First-principles data

a 4-layer stack of BN in Ab Ca Ac Ca stacking (site letters run upward through the stack, cations lowercase and anions uppercase) was studied in rev-vdW-DF2 with spin-orbit coupling (remark: not checked against measurements), where its mean on-site electrostatic potential of layer 2 with respect to that of layer 1 (layers labeled from the bottom) equals -105.0 mV, its mean on-site electrostatic potential of layer 3 with respect to that of layer 2 (layers labeled from the bottom) equals -2.3 mV and its mean on-site electrostatic potential of layer 4 with respect to that of layer 3 (layers labeled from the bottom) equals -28.5 mV. a 5-layer stack of WS2 in AbA BcB AbA BcB AbA stacking (sites lettered from the bottom, anions in capitals) was studied in r2SCAN+rVV10 (remark: not checked against measurements), where its mean on-site electrostatic potential of layer 2 with respect to that of layer 1 (layers labeled from the bottom) equals -46.0 mV, its areal density of electrons transferred upward from layer 1 to layer 2 equals 1.65 ×10¹² cm⁻², its mean on-site electrostatic potential of layer 3 with respect to that of layer 2 (layers labeled from the bottom) equals 54.5 mV, its areal density of electrons transferred upward from layer 2 to layer 3 equals -1.73 ×10¹² cm⁻², its mean on-site electrostatic potential of layer 4 with respect to that of layer 3 (layers labeled from the bottom) equals -54.5 mV and its areal density of electrons transferred upward from layer 3 to layer 4 equals 1.73 ×10¹² cm⁻². few-layer WSe$_2$ (5 layers, stacked AbA CaC AbA CaC AbA) (site letters run upward through the stack, cations lowercase and anions uppercase) was studied in optB86b-vdW (remark: not checked against measurements), where its mean on-site electrostatic potential of layer 2 with respect to that of layer 1 (layers labeled from the bottom) equals 57.2 mV, its mean on-site electrostatic potential of layer 3 with respect to that of layer 2 (layers labeled from the bottom) equals -47.5 mV, its mean on-site electrostatic potential of layer 4 with respect to that of layer 3 (layers labeled from the bottom) equals 47.5 mV and its mean on-site electrostatic potential of layer 5 with respect to that of layer 4 (layers labeled from the bottom) equals -57.2 mV. Within LDA, a 5-layer stack of H-MoTe2 in AbA CaC AbA CaC AbA stacking (site letters run upward through the stack, cations lowercase and anions uppercase) (remark: not checked against measurements) is found to have a mean on-site electrostatic potential of layer 2 with respect to that of layer 1 (layers labeled from the bottom) of 75.5 mV, a mean on-site electrostatic potential of layer 3 with respect to that of layer 2 (layers labeled from the bottom) of -59.0 mV, a mean on-site electrostatic potential of layer 4 with respect to that of layer 3 (layers labeled from the bottom) of 59.0 mV and a mean on-site electrostatic potential of layer 5 with respect to that of layer 4 (layers labeled from the bottom) of -75.5 mV. a 5-layer stack of MoS2 in AbA CaC AbA CaC AbA stacking (sites lettered from the bottom, anions in capitals) was studied in HSE06 on r2SCAN+rVV10 geometries (remark: not checked against measurements), where its mean on-site electrostatic potential of layer 2 with respect to that of layer 1 (layers labeled from the bottom) equals 56.1 mV, its mean on-site electrostatic potential of layer 3 with respect to that of layer 2 (layers labeled from the bottom) equals -49.6 mV, its mean on-site electrostatic potential of layer 4 with respect to that of layer 3 (layers labeled from the bottom) equals 49.6 mV and its mean on-site electrostatic potential of layer 5 with respect to that of layer 4 (layers labeled from the bottom) equals -56.1 mV.